First-principles data

[r2SCAN+rVV10] C7H13BCl3NTi (P21): nitrogen 2p occupation number per atom = 3.4, nitrogen 2p band centre (filled states only, valence band top at zero) = -5.62 eV, hydrogen 1s occupation number per atom = 0.7, hydrogen 1s band centre (filled states only, valence band top at zero) = -5.03 eV, titanium 3d occupation number per atom = 2.3, titanium 3d band centre (filled states only, valence band top at zero) = -2.69 eV
[r2SCAN+rVV10] SrMgSb2 (I4/mmm): g(E_F) = 0.19 per eV per atom
[r2SCAN] KAgNpS3 (Cmcm): electron effective mass m_e* along the c direction = 2.3 m_e, m_e*[100] = 3.5 m_e
[r2SCAN] La2RhZn6 (P-3m1): ρλ product along the least favorable axis = 16.1 ×10⁻¹⁶ Ω m²